Ag2HgSnTe4 (I-42m, #121); r2SCAN+rVV10; dNN(Ag–Te): 2.75 angstrom; dNN(Sn–Te): 2.79 angstrom; dNN(Hg–Te): 2.85 angstrom